Q: What does r²SCAN+rVV10 give for the band of the O-H stretch of weakly hydrogen-bonded OH bonded to Si (one mode per cell) at the reacting site before the step O-H* + Hf(MeCp)2Me(OMe) → O-Hf(MeCp)2(OMe)* + CH4 on α-cristobalite SiO2(101) with 4.9 single silanols per nm² (1.6 nm² cell) (remark: not checked against measurements)?
A: The infrared intensity (per cell, field normal to the surface) is 18 km/mol.

Q: What does DFT-PBEsol give for the band of the N-H stretch of NH bonded to two Si (one mode per cell) at the reacting site before the step N-HfCl3* + NH3 → N-HfCl2(NH2)* + HCl (earlier: HfCl4 binds at N-H and loses Cl as HCl) on β-phase Si3N4 (0001) surface with areal densities of 6.0 NH2/nm² and 6.0 NH/nm² (cell area 1.5 nm²) (remark: not checked against measurements; rough, from few k-points)?
A: The infrared intensity (per cell, summed over both in-plane directions) is 82 km/mol.

Q: What does r²SCAN+rVV10 give for the band of the bend of GeH bonded to Ge and two Si (2 modes per cell) at the reacting site before the step Cl* + H* → HCl(g) (at two bonded surface atoms (Ge-Cl and Ge-H)) on otherwise H-covered Si(110) (1.3 nm² cell) (remark: not checked against measurements; this method's intensities are noisy on Si and Ge, and weak ones by twofold or more)?
A: The infrared intensity (per cell, field normal to the surface) is 1.2 km/mol.